Computed values

titanium palladium germanide (TiPdGe) [P-62m], (10-10) slab, thickness t = 3.8 Å; PBEsol; density of states within about 0.2 eV of the Fermi level: 1.309 states/eV per atom
In3GaP4 [P3m1], neutral P vacancy (site 3 of 8), 48-atom cell; PBEsol+D3(BJ) (remark: doubtful: the moment doesn't fit the electron count, so bands are partly filled on this k-mesh); net spin moment of the cell: 0.556 μB; largest spin moment on one atom: 0.055 μB
titanium(III) oxide chloride [Pmmn]; r2SCAN+D3(BJ); theoretical band gap: 0.00 eV [expt.: band gap = 1.8 eV (bulk)]
nickel monogermanide, film, in (001) orientation,, ~9 Å thick; PBEsol (remark: doubtful); density of states within about 0.2 eV of the Fermi level: 0.490 states/eV per atom
rubidium thallium telluride (RbTlTe) [Pnma], (010) slab, thickness t = 10.2 Å; PBEsol; surface energy: 0.21 J/m²
titanium molybdenum nickel germanide (TiMo2NiGe8) [Pm]; vdW-DF; volume: 17.5 Å³ per atom
Sr3SnHfTiO9 [Amm2]; PBEsol (remark: doubtful: the cell and its end members may not have kept one structure); energy of mixing from Sr3SnTi2O9 and Sr3SnHf2O9 in the Cmmm structure: 2.164 meV/atom
ordered Cd0.2Zn0.8S0.8Se0.2 [R3m]; PBE; energy of formation: -0.72 eV per atom
ordered Ta0.25Nb0.75Ru (010) [Cmmm], thickness t = 12.0 Å; PBE; surface energy: 2.82 J/m²
ordered CdTe0.5Se0.5 [P-4m2], neutral missing tellurium atom, relative to the pure elements, supercell of 32 atoms; PET-OMat-S (machine-learned potential); defect formation energy: 2.23 eV
tin(IV) oxide, film, in (100) orientation,, ~7 Å thick; PBEsol; ionization potential: 7.84 eV
Cd2ZnSSe2 (100) [I-4m2], thickness t = 8.4 Å; r2SCAN+D3(BJ); surface energy: 0.52 J/m²
PbSnSSe [R3m], bismuth replacing lead, on 1 of 7 sublattice sites; PBEsol; lattice constant a: 4.180 Å; lattice constant c: 20.59 Å; mean distance from the doped site to its 6 nearest neighbours: 2.920 Å; change in volume per atom: -0.124 %
In4Se3S [Pmn21]; PET-MAD-S 1.6+D3(BJ) (machine-learned potential) (remark: without LO-TO splitting); top optical phonon: 283 cm⁻¹
AlVSe2S2 [Pm], two-dimensional crystal, 2-layer; PBE+D3(BJ) (remark: doubtful); density of states within about 0.2 eV of the Fermi level: 0.384 states/eV per atom; spin polarisation near the Fermi level: 41.77 %
Be-Pt compound Be12Pt [I4/mmm], neutral carbon interstitial, Pt-rich environment, 52 atoms per supercell; r2SCAN; defect formation energy: 3.31 eV